{"compound": "Ca2BiO2(AsO4)", "space_group": "Cmc2_1", "method": "r²SCAN, at 0 K, by one route", "spontaneous electric polarisation (Ps) [μC/cm2]": 15.2}
{"compound": "ZnBeS2", "space_group": "P3m1", "method": "vdW-DF3-opt2, at 0 K, by one route", "spontaneous electric polarisation (Ps) [μC/cm2]": 74.4}